According to PBEsol ΔSCF on r²SCAN+rVV10 geometries, an O atom (in C4H12NO3Si; bonded to C and O) of the adsorbed product of the step O-SiMe2(NMe2)* + O3 → O-SiMe2(NMeCH2-OOOH)* (earlier: SiMe2(NMe2)2 binds at O-H and loses NMe2 as HNMe2) on α-cristobalite SiO₂(101) with 4.9 Q³ silanols/nm² (adsorbed at an areal density of 0.61/nm²) (remark: its lab check passed, but had no case like this; the product may have lower forms; less sure, as electrons probably drifted into a level that the hole pulls down) has an EB(O 1s) (adsorbate-free surface E_vac = 0, calibrated to one experimental line) of 539.44 eV and an O 1s BE shift from the substrate signal of 1.49 eV.